| Crystal | Symmetry | Case | Functional | Computed band gap [eV] |
|---|---|---|---|---|
| In2Al2As3Sb | Cm, No. 8 | - | B1WC | 1.09 |
| caesium tin iodide | I4/mcm, No. 140 | - | HSE06 | 0.89 |
| Hf2SnS4TeSe | Cm | - | r2SCAN | 0.00 |
| Y3AlN4 | R3m, No. 160 | - | HISS | 3.25 |
| Pd4Pt | Fmmm | - | PBEsol | 0.00 |
| ordered Ba0.8Sr0.2O | I4/m, No. 87 | under +3.38% shear between [110] and [001] | MN15 | 4.95 |
| LaCo3Al2 | P6/mmm, No. 191 | - | WC | 0.00 |
| LiZn2GaS4 | I-42m, No. 121 | - | r2SCAN0 | 4.79 |